Computed values

Crystal & Case & Functional & Remark & Result \\
\hline
parallel-aligned MoS$_{2}$ bilayer undergoing in-plane interlayer translation from AbA BcB to AbA CaC registry & vertical pressure P$_{z}$ = 1 GPa, site labels in bottom-up order, uppercase anions & r²SCAN+rVV10 & not checked against measurements & in-plane lattice parameter a constrained to the monolayer value 3.171 Å; change in electrostatic potential difference across the slab (vacuum above minus vacuum below) 139.7 mV; reversible 2D polarisation P$_{⊥}$ (half the absolute change in perpendicular dipole moment per unit area) 0.619 pC/m; interlayer sliding barrier 20.11 meV per unit cell; areal sliding energy barrier 2.309 meV/Å²; maximum interlayer shear stress 635 MPa \\
vertical heterostructure of MoSe$_{2}$, WSe$_{2}$ and MoSe$_{2}$ monolayers stacked AbA BaB AbA from the bottom up & stacking sequence read from the bottom up, capital letters denote anions, lattice-matched by strain & rev-vdW-DF2 & not checked against measurements & in-plane lattice parameter a 3.296 Å; E$_{b}$ per interface 22.95 meV/Å²; electrostatic potential difference (vacuum above minus vacuum below) 0.0 mV; vertical 2D polarization (up is positive) 0.000 pC/m \\
monolayer In$_{2}$Se$_{3}$ with the α-In$_{2}$Se$_{3}$-type structure & biaxial strain of +4%, optimized from a polar starting geometry, lower metal four-coordinate and upper metal six-coordinate & DFT (r2SCAN) & not checked against measurements & in-plane lattice parameter a 4.215 Å; vertical distance between the topmost and bottommost atoms 6.54 Å; height of the middle anion above the metals' mean 0.442 Å; vertical 2D polarization (up is positive) -11.04 pC/m; electrostatic potential jump across the slab, top minus bottom vacuum -1.247 V; mean in-plane 2D stress (positive if tensile) 3.49 N/m \\
a 6-layer stack of WS2 in AbA BcB CaC AbA BcB CaC stacking & sites lettered from the bottom, anions in capitals & rev-vdW-DF2 & not checked against measurements & in-plane lattice parameter a constrained to the monolayer value 3.170 Å; E$_{b}$ per interface 22.58 meV/Å²; electrostatic potential difference (vacuum above minus vacuum below) -305.2 mV; vertical 2D polarization (up is positive) -2.702 pC/m \\
5-layer stack of BN in Ab Ba Ab Ba Ab stacking & anion positions in capital letters, lowest atomic plane first & DFT-LDA & not checked against measurements & in-plane lattice parameter a constrained to the monolayer value 2.489 Å; electrostatic potential difference (vacuum above minus vacuum below) 0.0 mV; vertical 2D polarization (up is positive) 0.000 pC/m \\
4-layer stack of InSe in AbbA BccB CbbC AccA stacking & anion positions in capital letters, lowest atomic plane first & r²SCAN+rVV10 & - & in-plane lattice parameter a constrained to the monolayer value 4.005 Å \\
few-layer WSe$_{2}$ (7 layers, AbA BcB CaC AbA BcB CaC AbA stacking order) & anion positions in capital letters, lowest atomic plane first & DFT-LDA & not checked against measurements & in-plane lattice parameter a constrained to the monolayer value 3.252 Å; electrostatic potential difference (vacuum above minus vacuum below) -395.6 mV; vertical 2D polarization (up is positive) -3.503 pC/m \\
parallel bilayer of boron phosphide on WS2 sliding from AbA Bc to AbA Ca stacking & stacking sequence read from the bottom up, capital letters denote anions, lattice-matched by strain & optB86b-vdW & not checked against measurements & in-plane lattice parameter a 3.190 Å \\
stack of MoS2, MoS2 and WS2 (bottom to top) in AbA BcB AbA stacking & stacking sequence read from the bottom up, capital letters denote anions, lattice-matched by strain & DFT-LDA & not checked against measurements & in-plane lattice parameter a 3.124 Å; electrostatic potential difference (vacuum above minus vacuum below) 38.8 mV; vertical 2D polarization (up is positive) 0.344 pC/m \\
0°-aligned PtSe$_{2}$-on-HfS$_{2}$ heterobilayer shifting laterally from AbC AbC to AbC BcA registry & stacking sequence read from the bottom up, capital letters denote anions, lattice-matched by strain & optB86b-vdW & not checked against measurements & in-plane lattice parameter a 3.659 Å; change in electrostatic potential difference across the slab (vacuum above minus vacuum below) 66.4 mV; reversible 2D polarisation P$_{⊥}$ (half the absolute change in perpendicular dipole moment per unit area) 0.294 pC/m \\
stack of α-In2Se3-type In2S3 (fourfold side up), α-In2Se3-type In2S3 (fourfold side down) and α-In2Se3-type In2S3 (fourfold side down) (bottom to top) in AcBbA BaAcB AbBcA stacking & anion positions in capital letters, lowest atomic plane first & rev-vdW-DF2 & not checked against measurements & in-plane lattice parameter a constrained to the monolayer value 3.891 Å \\
bilayer of WSSe (Se-W-S from the bottom) on WSe2 sliding from AbA BcB to AbA CaC stacking & stacking sequence read from the bottom up, capital letters denote anions, lattice-matched by strain & r²SCAN+rVV10 & not checked against measurements & in-plane lattice parameter a 3.268 Å; biaxial strain in the WSe$_{2}$ layer -1.06 %; biaxial strain of the WSSe (Se-W-S from the bottom) layer 0.97 %; magnitude of the electrostatic potential step across a lone WSSe layer on this lattice 0.706 V; change in electrostatic potential difference across the slab (vacuum above minus vacuum below) 81.8 mV; reversible 2D polarisation P$_{⊥}$ (half the absolute change in perpendicular dipole moment per unit area) 0.362 pC/m \\
monolayer Ga$_{2}$Se$_{3}$ in the α-In$_{2}$Se$_{3}$ structure & biaxial strain of +4%, optimized from a polar starting geometry, lower metal four-coordinate and upper metal six-coordinate & DFT-LDA & not checked against measurements & in-plane lattice parameter a 3.885 Å; vertical distance between the topmost and bottommost atoms 6.11 Å; height of the middle anion above the metals' mean 0.397 Å; vertical 2D polarization (up is positive) -9.820 pC/m; electrostatic potential jump across the slab, top minus bottom vacuum -1.109 V; mean in-plane 2D stress (positive if tensile) 4.41 N/m \\
antiparallel SnSe$_{2}$ (top)/HfSe$_{2}$ (bottom) bilayer during a lateral shift from AbC AcB to AbC BaC stacking & stacking sequence read from the bottom up, capital letters denote anions, lattice-matched by strain & rev-vdW-DF2 & not checked against measurements & in-plane lattice parameter a 3.783 Å; change in electrostatic potential difference across the slab (vacuum above minus vacuum below) -111.7 mV; reversible 2D polarisation P$_{⊥}$ (half the absolute change in perpendicular dipole moment per unit area) 0.495 pC/m \\
a parallel bilayer of H-MoTe2 sliding from AbA BcB to AbA CaC stacking & at +4% biaxial strain, sites lettered from the bottom, anions in capitals & r²SCAN+rVV10 & not checked against measurements & cell parameter a (kept at the isolated-layer value, including the applied strain) 3.678 Å; change in electrostatic potential difference across the slab (vacuum above minus vacuum below) 140.8 mV; reversible 2D polarisation P$_{⊥}$ (half the absolute change in perpendicular dipole moment per unit area) 0.623 pC/m; interlayer binding energy 20.54 meV/Å²; interlayer sliding barrier 22.85 meV per unit cell; areal sliding energy barrier 1.951 meV/Å² \\
an antiparallel bilayer of CdI2-type CaCl2 on InSe sliding from AbbA BaC to AbbA CbA stacking & sites lettered from the bottom, anions in capitals, strained to a common lattice & optB86b-vdW & not checked against measurements & in-plane lattice parameter a 4.036 Å; change in electrostatic potential difference across the slab (vacuum above minus vacuum below) 79.1 mV; reversible 2D polarisation P$_{⊥}$ (half the absolute change in perpendicular dipole moment per unit area) 0.350 pC/m \\
a 4-layer stack of MoSe2 in AbA CaC AbA BaB stacking & sites lettered from the bottom, anions in capitals & optB86b-vdW & not checked against measurements & in-plane lattice parameter a constrained to the monolayer value 3.291 Å; E$_{b}$ per interface 25.09 meV/Å²; electrostatic potential difference (vacuum above minus vacuum below) -0.1 mV; vertical 2D polarization (up is positive) -0.001 pC/m \\
3-layer stack of GaS in AbbA CaaC AccA stacking & anion positions in capital letters, lowest atomic plane first & rev-vdW-DF2 & not checked against measurements & in-plane lattice parameter a constrained to the monolayer value 3.600 Å; E$_{b}$ per interface 15.81 meV/Å²; electrostatic potential difference (vacuum above minus vacuum below) 16.4 mV; vertical 2D polarization (up is positive) 0.145 pC/m \\
antiparallel-stacked HfSe$_{2}$ bilayer (interlayer sliding, AbC AcB → AbC BaC) & vertical pressure P$_{z}$ = 1 GPa, site labels in bottom-up order, uppercase anions & r²SCAN+rVV10 & not checked against measurements & in-plane lattice parameter a constrained to the monolayer value 3.748 Å; change in electrostatic potential difference across the slab (vacuum above minus vacuum below) -141.2 mV; reversible 2D polarisation P$_{⊥}$ (half the absolute change in perpendicular dipole moment per unit area) 0.625 pC/m; interlayer sliding barrier 19.22 meV per unit cell; areal sliding energy barrier 1.579 meV/Å²; maximum interlayer shear stress 365 MPa \\
an α-In2Se3-type monolayer of Ga2S3 & at -4% biaxial strain, relaxed from a polar start, fourfold metal below and sixfold above & DFT (PBEsol) & not checked against measurements & in-plane lattice parameter a 3.443 Å; vertical distance between the topmost and bottommost atoms 6.06 Å; height of the middle anion above the metals' mean 0.318 Å; vertical 2D polarization (up is positive) -13.75 pC/m; electrostatic potential jump across the slab, top minus bottom vacuum -1.553 V; mean in-plane 2D stress (positive if tensile) -7.05 N/m \\
parallel-oriented vdW heterobilayer of PtSe$_{2}$ on GaSe whose stacking order changes from AbbA BcA to AbbA CaB by in-plane translation & stacking sequence read from the bottom up, capital letters denote anions, lattice-matched by strain & optB86b-vdW & not checked against measurements & in-plane lattice parameter a 3.741 Å; change in electrostatic potential difference across the slab (vacuum above minus vacuum below) 122.6 mV; reversible 2D polarisation P$_{⊥}$ (half the absolute change in perpendicular dipole moment per unit area) 0.543 pC/m \\
bilayer of GaSe-type Ga2SSe (Se-Ga-Ga-S from the bottom) on H-MoTe2 sliding from AbA BccB to AbA CaaC stacking & stacking sequence read from the bottom up, capital letters denote anions, lattice-matched by strain & optB86b-vdW & not checked against measurements & in-plane lattice parameter a 3.596 Å; change in electrostatic potential difference across the slab (vacuum above minus vacuum below) 69.2 mV; reversible 2D polarisation P$_{⊥}$ (half the absolute change in perpendicular dipole moment per unit area) 0.306 pC/m \\
antiparallel bilayer of GaSe sliding from AbbA BaaB to AbbA CbbC stacking & anion positions in capital letters, lowest atomic plane first & rev-vdW-DF2 & not checked against measurements & in-plane lattice parameter a constrained to the monolayer value 3.783 Å \\
monolayer CuInP$_{2}$S$_{6}$ in the CuInP$_{2}$S$_{6}$-type structure & biaxial strain ε = -1%, optimized from a polar starting geometry, P↑ & r²SCAN+rVV10 & not checked against measurements & in-plane lattice parameter a 6.026 Å; vertical distance between the topmost and bottommost atoms 3.37 Å; vertical 2D polarization (up is positive) 4.260 pC/m; electrostatic potential jump across the slab, top minus bottom vacuum 0.481 V; mean in-plane 2D stress (positive if tensile) -1.07 N/m \\